Calculated properties

Within DFT (r2SCAN), CeIrSiN [P4/nmm] is found to have an average volume per atom of 16.1 Å³ per atom.
Within hybrid DFT (HSE06), Ba4TbO(BO3)3 [Cm] (remark: 4f levels left out) is found to have a calculated energy gap of 5.48 eV.
In12V3WO28 [Imm2] was studied in DFT (r2SCAN), where its compression modulus equals 165 GPa.
LaAgO2 [R-3m] was studied in DFT (r2SCAN), where its formation energy from the elements equals -2.38 eV atom⁻¹.